Calculated properties

| formula | system | functional | remark | work function of the uncoated surface [eV] |
|---|---|---|---|---|
| bare TiC(100) | ordered monolayer of the amine C8H19N (R-NH2 → RNH2*, R = octyl), 5.36 molecules per nm², 1 per cell | optB88-vdW on rev-vdW-DF2 geometries | not checked against measurements; noisy by about 0.05 eV | 4.69 |